DFT results

Crystal; Symmetry; Case; Functional; Remark; Result
bare GaSb(110) surface; -; reaction Te (adatom) + Sb (top layer) → Te (top layer) + Sb (adatom) (an adatom's exchange into the top layer), cell cross-section 1.58 nm² parallel to the surface; RPBE//r2SCAN+rVV10; not checked against measurements; "activation barrier 0.71 eV; activation energy for the back reaction 1.09 eV"
bare Pt(111); -; "F atom (bonded to Pt of the surface; F-surface Pt 2.03 Å) of reacted ClF3 (split into ClF (on Pt) and 2 × F (on Pt)), coverage 0.94 per nm²"; r2SCAN ΔSCF on r2SCAN+rVV10 geometries; "its lab check passed, but had no case like this; other products may be lower"; F 1s binding energy (referenced to the Fermi level, calibrated to one measured line) 681.93 eV
amorphous MgSiO3; -; reaction Mg-O + H2 → Mg-H + H-O of one molecule with one Mg-O bond, at one 2.02 Å bond picked for a low product, with the attacked Mg bonded to 5 O, and the leaving O to 1 Si and 2 Mg at angles of 91° and 137° to the bond; PBE0-D3(BJ) on r2SCAN+rVV10 geometries; "barely checked against measurements; a learned potential made the glass; other bonds change too; probably about 0.2 eV too low, to judge by coupled cluster on molecules; the search is unsure in glasses with a metal"; ΔE‡ relative to the molecule's lowest minimum beside the bond 2.21 eV
gas-phase proton-transfer reaction SiH2I2 + CH3SH → SiHI2SCH3 + H2; -; -; PBE0-D3(BJ)//ωB97X-D3(BJ); -; H(products) − H(reactants) at 298 K -58.8 kJ mol⁻¹
h-BN; -; nitrogen-site carbon complexed with boron-site carbon, at the measured lattice, charge +1, spin 1/2, about C2v symmetry, nucleus: N with 3 B at 1.43 to 1.46 Å, 2.57 Å from the atom with the most spin, mean of 2 alike; r2SCAN on HSE06 geometries; in a test radical the isotropic part was over 25% off the all-electron value; "a_iso(¹⁴N) 1.58 MHz; dipolar hyperfine coupling T of ¹⁴N (A∥ = A_iso + 2T) 1.57 MHz"
AlAs (F-43m) with Se replacing 1.56% of the As atoms (3.4×10²⁰ cm⁻³); -; periodic dopants in the neutral charge state, lattice vectors of the r2SCAN-relaxed undoped host, spin-orbit effects omitted; TASK on r2SCAN geometries; not checked against measurements; "electron Fermi energy (E_F − E_c) from the unperturbed host band structure at the same carrier concentration 0.231 eV; Fermi-level DOS of the undoped crystal in the rigid-band approximation (RBA) at the same electron density n 2.4e+21 per eV per cm³"
otherwise H-covered 4H-SiC(11-20); -; reaction H(g) + CH3* → CH4(g) (abstraction by a radical) at a surface Si atom, a neighbouring C bears H, 1.07 nm² cell; rev-vdW-DF2//r2SCAN+rVV10; r2SCAN+rVV10 missed its lab check on barriers; "barrier height referenced to the adsorbed state 0.65 eV; apparent activation energy (TS relative to the separated reactants) 0.62 eV; reverse activation energy from the adsorbed products 1.92 eV; overall reaction barrier, maximum energy rise from any state to a subsequent state, including product desorption 0.65 eV"
hydroxylated (0001) surface of hexagonal La2O3 with 10.0 OH groups per square nanometer; -; "band of the bend of OH bonded to three La (the 2nd highest in wavenumber of 3 such; one mode per cell) at the reacting site before the step O-HfCl3* + H2O → O-HfCl2(OH)* + HCl (earlier: HfCl4 binds at O-H and loses Cl as HCl), cell covering 1.2 square nanometres"; rev-vdW-DF2; "such values missed their lab check in r2SCAN+rVV10; one of several forms of this termination; less sure, as it couples to atoms that were held"; harmonic frequency 624 cm⁻¹
InGaZnO4 in a low-density amorphous state at 4.75 g/cm³; -; "O atom (bonded to 1 In and 2 Ga; 3.21 Å from the defect) at an O vacancy holding two H (charge 0; as two H on metals; the missing O was bonded to 1 In and 3 Zn; nearest metals Zn at 1.8 Å, In at 1.9 Å, Zn at 2.0 Å, Zn at 3.2 Å and Zn at 3.2 Å)"; DFT (r2SCAN); "such values missed their lab check; a learned potential made the glass; includes a lasting rearrangement of the glass"; "¹⁷O QCC (C_Q) 5.71 MHz; electric field gradient asymmetry parameter 0.35"
AlSb (F-43m) with Zn replacing 3.12% of the Al atoms (5.4×10²⁰ cm⁻³); -; ordered neutral dopants, lattice constants fixed at pristine r2SCAN+rVV10 values; DFT (r2SCAN); not checked against measurements; "mean normal strain (ε_xx + ε_yy + ε_zz)/3 on freeing the cell -0.060 %; relative change in lattice parameter per unit dopant concentration -1.12 Å³; calculated strain-only band gap change ΔE_g on doping -0.002 eV"
amorphous InGaZnO_x (In/Ga/Zn molar ratio 3/1/1); -; O atom (neighbours In at 2.10 Å (which has 6 O), Zn at 2.11 Å (4 O), In at 2.12 Å (5 O), In at 2.23 Å (6 O)), quenched structure 8, no defects, broadening of 1 eV, energy axis shifted so the ZnO peak matches experiment; r2SCAN with a full core hole; "not checked against measurements; a learned potential made the glass"; "O K-edge XAS peak cross-section (1st of 3 peaks) 1.15 Mb; peak absorption cross section at the oxygen K edge (2nd peak out of 3) 0.79 Mb; O K-edge XAS peak height (absolute cross section, 3rd of 3 peaks) 0.84 Mb"
AlI3* → AlI2* + I* on Al/Co-terminated CoAl(110) with 3.3 I per nm² already adsorbed; -; 0.91 nm² of surface per periodic cell; optB88-vdW//rev-vdW-DF2; the same calculation in rev-vdW-DF2 missed its lab check on clean surfaces' barriers; "forward barrier E_a,fwd, referenced to the adsorbed reactant 0.23 eV; transition-state energy referenced to the vapor-phase reactant -2.46 eV; difference in gas-referenced transition-state energy between the covered and clean surfaces (covered − clean) 0.82 eV"
Pca2₁ Hf0.5Zr0.5O2 with 12.5% Sc on cation sites, compensated by vacancies on 3.12% of O sites; -; (001) thin film, in-plane biaxial strain +2%, one Hf14Zr14Sc4O62 quasirandom supercell, homogeneous ferroelectric switching along the polar/spacer layer-exchange path; DFT (PBEsol); "the same calculation in r2SCAN+rVV10 missed its lab check; real films switch at far lower fields"; "intrinsic E_c from the steepest slope of the path (forward) 21.2 MV/cm; backward-switching intrinsic E_c, from the steepest gradient of the energy–polarization path 14.3 MV/cm"
adsorbed H2O2 → adsorbed OOH + adsorbed H on Ir(111) bearing 2.5 Me-amd ligands per nm²; -; 1.61 nm² cell, Me-amd: N,N'-dimethylacetamidinate; RPBE//rev-vdW-DF2; "not checked against measurements; an adsorbed state may be short-lived"; surface reaction energy ΔE, each adsorbate in its own cell 0.24 eV
rutile GeO2; -; silver interstitial; HSE06 + a hydrogenic model with r2SCAN's band mass; "a lower state may be missing; less sure for a partly filled d or f shell; the host's gap may be too narrow; this method missed its lab check"; "donor level (+/0) above E_v 3.75 eV; donor ionization energy (+/0) 0.02 eV"
hexagonal MoC; P-6m2, No. 187; vacancy-assisted calcium migration, Mo sublattice, paired with V_Mo, rich limits at the elemental references or the onset of spontaneous vacancy formation, other compounds not considered; DFT (r2SCAN); "this method missed its lab check; diffusion in real samples may be far faster"; "Mo-rich activation energy for diffusion via equilibrium vacancies 8.24 eV; C-rich activation energy for diffusion via equilibrium vacancies 7.81 eV"